Calculated properties

Q: What does GGA-PBEsol give for ZrAuAg₂ (#119)?
A: The lowest zone-center optical phonon frequency (negative if imaginary) is 103.9 cm-1.

Task: estimate the GGA-PBEsol result for MgCdSTe (#156) (+0.5% [0001] uniaxial strain).
Answer: lowest zone-center optical phonon frequency (negative if imaginary) 38.12 cm-1

Task: estimate the GGA-PBEsol result for Hg₂Zn₃SSe₄ (#160).
Answer: lowest zone-center optical phonon frequency (negative if imaginary) 20.77 cm-1, orientation-averaged phonon thermal conductivity at 300 K 1.993 W m-1 K-1, lattice thermal conductivity perpendicular to the c axis at 300 K 2.536 W m-1 K-1 and isotropic average of the lattice thermal conductivity tensor at 300 K in the absence of isotopic disorder 2.027 W m-1 K-1

Task: estimate the GGA-PBEsol result for MnPd5 (Cmmm).
Answer: lowest zone-center optical phonon frequency (negative if imaginary) 128.2 cm-1

Q: What does r²SCAN give for AuZn5 (P-62m) (-0.5% biaxial strain in the (0001) plane)?
A: The lowest zone-center optical phonon frequency (negative if imaginary) is 84.71 cm-1.

Q: What does PET-OMat-S (machine-learned potential) give for SrAg₂S₂ (#141) (+2% [110] uniaxial strain)?
A: The lowest zone-center optical phonon frequency (negative if imaginary) is 24.14 cm-1.

Q: What does GFN1-xTB (tight binding) give for Ga₄PAs₂Sb (#82) (-1% [110] uniaxial strain)?
A: The lowest zone-center optical phonon frequency (negative if imaginary) is 54.55 cm-1.

Task: estimate the GGA-PBEsol result for PbBi2TiO6 (R3) (on the lattice of PbBi2ZrO6).
Answer: lowest zone-center optical phonon frequency (negative if imaginary) 67.32 cm-1

Task: estimate the vdW-DF2 result for TaP (#109) (under biaxial strain of +1.6% in the (001) plane, other dimensions fixed).
Answer: lowest zone-center optical phonon frequency (negative if imaginary) 118.9 cm-1

Q: What does optB88-vdW give for La₄Sb₂S₃ (#164)?
A: The lowest zone-center optical phonon frequency (negative if imaginary) is 29.96 cm-1.

Task: estimate the GGA-PBEsol result for Ga₇Sb₅As₂ (#160) (at a pressure of 1 GPa).
Answer: lowest zone-center optical phonon frequency (negative if imaginary) 27.08 cm-1

Task: estimate the r²SCAN result for Ga₃Al₂P₂Sb₃ (#160).
Answer: lowest zone-center optical phonon frequency (negative if imaginary) 38.10 cm-1

Task: estimate the r²SCAN result for Cu₂HgSiSTe₂Se (#8).
Answer: lowest zone-center optical phonon frequency (negative if imaginary) 22.44 cm-1

Task: estimate the HSE06 result for PdCuZn (#107) (remark: doubtful: it relaxed to a cell whose proportions differ from the given one's by over 8%).
Answer: lowest zone-center optical phonon frequency (negative if imaginary) 166.4 cm-1

Q: What does r²SCAN give for ScPdNi₄ (#216)?
A: The lowest zone-center optical phonon frequency (negative if imaginary) is 128.9 cm-1.

Q: What does MACE-MPA-0 (machine-learned potential) give for KSr₂InBr₆ (#146)?
A: The lowest zone-center optical phonon frequency (negative if imaginary) is 40.32 cm-1.

Q: What does PET-OMat-S (machine-learned potential) give for Ti₄Ru₃In (#123)?
A: The lowest zone-center optical phonon frequency (negative if imaginary) is 106.9 cm-1.

Task: estimate the r²SCAN result for CdZnPb2As4 (I-4).
Answer: lowest zone-center optical phonon frequency (negative if imaginary) 43.90 cm-1

Task: estimate the HSE06 result for Ba₂MnTeO₆ (#225) ((001) in-plane biaxial strain of -1.5%) (remark: not the ground state).
Answer: lowest zone-center optical phonon frequency (negative if imaginary) 83.45 cm-1

Task: estimate the PET-OMAD-S (machine-learned potential) result for Pt3Cd2Cu (P-3m1).
Answer: lowest zone-center optical phonon frequency (negative if imaginary) 40.56 cm-1

Task: estimate the GGA-PBEsol result for Bi₃Sb₂Te (#164).
Answer: lowest zone-center optical phonon frequency (negative if imaginary) 40.68 cm-1

Task: estimate the r²SCAN result for In₂GaP₂Sb (#119) (at a pressure of 1 GPa).
Answer: lowest zone-center optical phonon frequency (negative if imaginary) 43.14 cm-1, orientation-averaged phonon thermal conductivity at 300 K 12.10 W m-1 K-1, lattice thermal conductivity perpendicular to the c axis at 300 K 14.22 W m-1 K-1 and isotropic average of the lattice thermal conductivity tensor at 300 K in the absence of isotopic disorder 12.21 W m-1 K-1

Q: What does WC give for Te (#148) (at a pressure of 1 GPa)?
A: The lowest zone-center optical phonon frequency (negative if imaginary) is 66.79 cm-1.

Q: What does r²SCAN give for InGa2BP4 (R3m) (+1% biaxial strain in the (0001) plane)?
A: The lowest zone-center optical phonon frequency (negative if imaginary) is 54.85 cm-1.